LuZnBe(PO4)F4 (I-4m2) was studied in DFT-HSE06, where its calculated minimum direct band gap equals 6.31 eV.

Within DFT-r2SCAN, Rb3W2O8 (C2/m) is found to have a Wulff-shape surface energy Σγ_hkl A_hkl/ΣA_hkl of 0.25 J/m^2, a dominant facet family's share of the equilibrium crystal shape (ECS) area of 27 %, a flatness of the equilibrium crystal shape of 1.11, a Wulff shape elongation of 1.01 and a 5 nm particle formation energy of -2.147 eV/atom.

YCu3Ti4O12 (Im-3) was studied in r²SCAN+U, where its B0 equals 227 GPa.

Within G0W0@r²SCAN, W2Sb2O11 (R32) is found to have a bandgap calculated with G0W0 of 5.38 eV.

Within DFT-r2SCAN, Hf3O3N2 (Cmcm) is found to have an E_f of -2.96 eV/atom.

Within DFT-r2SCAN, Y2Zr5O13 (P1) is found to have a calculated band gap Eg of 4.40 eV.

Within r²SCAN+U+rVV10, Co3O4 (C2/m) is found to have a decomposition energy (negative if stable) of 246 meV/atom.

Within r²SCAN+rVV10, Na3InSb2 (Ibam) is found to have a D_calc of 4.02 g/cc, a decomposition energy (negative if stable) of 38 meV/atom and a cohesive energy of 2.41 eV/atom.